Calculated properties

We ran MACE-MPA-0 (machine-learned potential) on InN<sub>2</sub>Ti in C2/m (+0.5% uniaxial deformation along [010]) and found that its strain energy E<sub>s</sub> is 0.198 meV atom⁻¹ and its σ (uniaxial, tension positive) is 1.085 GPa. When SSe<sub>3</sub>W<sub>2</sub> in P3m1 (biaxially strained by +0.75% in the (0001) plane) is calculated with PBE+D3(BJ), the strain energy E<sub>s</sub> is 1.579 meV atom⁻¹ and the mean in-plane stress σ<sub>∥</sub> (positive = tensile) is 1.821 GPa. We ran PET-OMat-S (machine-learned potential) on Al<sub>6</sub>Ir in I4/mmm and found that its formation enthalpy is -0.26 eV per atom. We ran PBEsol on Ge<sub>7</sub>Si in Amm2 and found that its formation enthalpy is 0.10 eV per atom. When Mn<sub>3</sub>O<sub>6</sub>Rb<sub>4</sub> in P-1 is calculated with r2SCAN, the net spin moment is 0.00 Bohr magnetons per atom. When Ni2CuSn in R3m (+1% biaxial strain in the (0001) plane) is calculated with PBE, the calculated band gap E<sub>g</sub> is 0.00 eV. When Hg<sub>2</sub>S<sub>3</sub>SeZn<sub>2</sub> in P3m1 is calculated with PET-OMat-S (machine-learned potential), the B<sub>0</sub> is 53 GPa. We ran PBEsol on Co<sub>2</sub>InSb in C2/m and found that its minimum first-shell distance around Sb is 2.483 Å and its longest Sb–neighbour distance in the first coordination sphere is 2.651 Å. We ran PBE on GeN<sub>8</sub>Sn<sub>5</sub> in Pm (biaxially strained by +2% in the (001) plane) and found that its volume is 16.6 Å³/atom. We ran rev-vdW-DF2 on PtReSe<sub>4</sub> in P2/m and found that its unit-cell edge length a is 5.373 Å, its unit-cell parameter b is 3.473 Å, its unit-cell parameter c is 6.665 Å, its density ρ is 9.319 g/cm³, its nearest-neighbor distance averaged over all atoms is 2.519 Å and its lattice parameter β (conventional cell) is 92.75 deg. We ran PBE on TiW in Cmmm (biaxially strained by -3% in the (001) plane) and found that its lowest zone-centre optic mode frequency (negative when imaginary) is 146.0 cm^-1. When hexagonal lanthana in P-3m1 (biaxially strained by +1% in the (0001) plane) is calculated with PW91, the strain energy E<sub>s</sub> is 2.399 meV atom⁻¹ and the mean in-plane stress σ<sub>∥</sub> (positive = tensile) is 2.267 GPa. When AlCu in P-1 (+1% uniaxial deformation along [001]) is calculated with PBE, the average DOS within approximately ±0.2 eV of the Fermi level is 0.225 states/eV per atom, the strain energy E<sub>s</sub> is 0.787 meV atom⁻¹ and the σ (uniaxial, tension positive) is 1.740 GPa. We ran PBEsol on Chevrel-phase InMo<sub>6</sub>Se<sub>8</sub> in R-3 (biaxially strained by -1% in the (0001) plane) and found that its unit-cell edge length a is 9.336 Å, its unit-cell parameter c is 12.00 Å, its density ρ is 7.274 g/cm³, its nearest-neighbor distance averaged over all atoms is 2.548 Å, its minimum first-shell distance around Se is 2.498 Å and its longest Se–neighbour distance in the first coordination sphere is 2.681 Å. When orthorhombic GeMnNi in Pnma is calculated with PBE, the highest spin moment of any atom is 3.020 Bohr magnetons. We ran PBE+SOC on rhombohedral antimony in R-3m (remark: doubtful) and found that its average DOS within approximately ±0.2 eV of the Fermi level is 0.082 states/eV per atom. We ran PBE0 on MnO<sub>8</sub>Zn<sub>6</sub> in Fm-3m and found that its net spin moment is 0.20 Bohr magnetons per atom. When CaMn<sub>2</sub>Se<sub>4</sub> in Fd-3m is calculated with PBE, the unit-cell edge length a is 11.23 Å, the density ρ is 4.369 g/cm³ and the nearest-neighbor distance averaged over all atoms is 2.644 Å. We ran PBE on Na3LiI4 in R-3m (remark: doubtful) and found that its directional harmonic mean hole mass ⟨1/m<sub>h</sub>*⟩⁻¹ is 0.861 m_e. When NiSi in Pnma (on the lattice of TiSi) is calculated with vdW-DF-cx, the calculated band gap E<sub>g</sub> is 0.00 eV. Experimentally, unstrained NiSi (Pnma) has a band gap of 0 eV (metallic, no gap). We ran GFN1-xTB (tight binding) on Ge7SiC8 in P3m1 (+0.8% biaxial strain in the (0001) plane) and found that its volume is 13.4 Å³/atom. When AgAuPd2In8 in P422 is calculated with PET-OMat-S (machine-learned potential) (remark: without LO-TO splitting), the highest-frequency Γ mode without LO–TO splitting is 158 cm^-1. When ZnIn<sub>2</sub>Se<sub>4</sub> (zinc indium selenide) in Aem2 (biaxially strained by -1.2% in the (001) plane) is calculated with SCAN (remark: doubtful), the directional harmonic mean hole mass ⟨1/m<sub>h</sub>*⟩⁻¹ is 0.280 m_e. We ran PBEsol on a two-dimensional (2D) nanosheet of PtS<sub>2</sub> (platinum(IV) sulfide) (in-plane ε<sub>xx</sub> = ε<sub>yy</sub> = +1%) and found that its EA is 4.63 eV.